Simulation summary

At the r²SCAN level, Sc2AlN3 (space group C2/m) (remark: doubtful) shows a m_e* of 0.33 m_e. According to r²SCAN, ordered Ba0.5Sr1.5Ca2Bi2S (space group Amm2) has a m_e* of 0.26 m_e.